DFT results

bare Ru(0001), (cyclopentadienyl)tris(dimethylamido)hafnium adsorbed on a full inhibitor layer of ethanethiol (bound by EtSH → C2H5S* + ½ H2; 6.3 per nm²), less one molecule per cell,, 1.57 nm² cell by transition-state theory on r2SCAN+rVV10 (remark: not checked against measurements; with estimated vibrations) → Arrhenius parameter E_a of molecular desorption at 250 °C 0.66 eV, log10 of the pre-exponential for desorption of the adsorbed molecule without reaction, in s⁻¹, at 250 °C 19.1, log10 of the rate constant for non-dissociative desorption in s⁻¹ at 150 °C 11.2, log10 of the rate constant for non-dissociative desorption in s⁻¹ at 250 °C 12.7
polar orthorhombic (Pca21) HfO2 with Mg on 3.12% of the cation sites and compensating vacancies on 1.56% of the O sites, (001) film at -1% biaxial strain, one quasi-random Hf31MgO63 cell, lowest unconstrained path found for polarization reversal in 32 formula units by r2SCAN (remark: not checked against measurements; the path passes a structure below both polar states) → energy barrier to polarisation reversal, ΔE_b 32.0 meV per formula unit
chlorinated monoclinic HfO2(-111), with 9.2 Cl per nm², reaction Hf(OCH3)3* + Cl* → Hf vacancy + HfCl(OCH3)3(g) at a top Hf atom (originally bonded to 4 O and 3 Cl), 1.31 nm² cell by RPBE//r2SCAN+rVV10 (remark: not checked against measurements; includes the strain of a crowded layer; may include a rearrangement of the surface) → etch product desorption energy 0.22 eV
SiH₂Cl₂ adsorbed on TiN(111) with a full monolayer of O at the next N lattice sites and 1/3 ML H bonded to the O, coverage 1.08 per nm², intact by r2SCAN+rVV10 (remark: an idealized termination) → net charge of the adsorbed species by Bader partitioning 0.01 e, work function shift upon adsorption 0.02 eV
a-InGaZnO₄ model prepared by cooling at 3 K/ps, Zn atom (bonded to 4 O; 3.92 Å from the defect) at an O vacancy holding one H (charge -1; as H on metal; the missing O was bonded to 2 In and 1 Ga; nearest metals Ga at 1.7 Å, In at 1.8 Å, In at 2.2 Å, Ga at 3.3 Å and Zn at 3.5 Å) by r2SCAN (remark: such values missed their lab check; a learned potential made the glass; it may ionize in a larger cell; metals trap two of the electrons, and in HSE06 such forms are almost never as stable as charge +1) → ⁶⁷Zn quadrupolar coupling constant C_Q -24.1 MHz, asymmetry parameter of the nuclear quadrupole interaction 0.31
the gas-phase dissociative electron attachment e⁻ + TiF2Cl → TiF2⁻ + Cl by B2GP-PLYP-D3(BJ)//ωB97X-D3(BJ) (remark: not checked against measurements) → thermodynamic threshold (T = 0 K) 3.78 eV
diamond cubic elemental silicon (Fd3̄m, #227), substitutional N impurity neighboring a substitutional B impurity, charge -1, spin 1/2, about C3v symmetry, nucleus: B with 3 Si at 2.01 Å, part of the defect and with the most spin by DD-PBE0 on HSE06 geometries (remark: sensitive to the k-mesh) → isotropic hyperfine parameter a for ¹¹B 32.5 MHz, ¹¹B anisotropic hyperfine constant b (A∥ = a + 2b) 17.9 MHz, C_Q(¹¹B) 2.70 MHz, net unpaired spin inside the atomic Voronoi polyhedron 0.350 electrons
Mo(110) surface with a 1/2 ML (2×1) oxygen overlayer in threefold sites, C atom (bonded to 3 H and Si; one of 3 alike) of intact adsorbed SiMe3(OMe), coverage 0.89 per nm² by r2SCAN ΔSCF on r2SCAN+rVV10 geometries (remark: not checked against measurements; at best metastable, as a reacted form is lower) → core-level C 1s binding-energy shift (relative to C bonded to 3 H and Si in gaseous SiMe3(OMe), after adding the adsorbate-free surface's work function) -0.54 eV, initial-state part of the C 1s shift (relative to C bonded to 3 H and Si in gaseous SiMe3(OMe), after adding the adsorbate-free surface's work function) 1.32 eV, final-state (screening) part of the C 1s shift (relative to C bonded to 3 H and Si in gaseous SiMe3(OMe), after adding the adsorbate-free surface's work function) -1.86 eV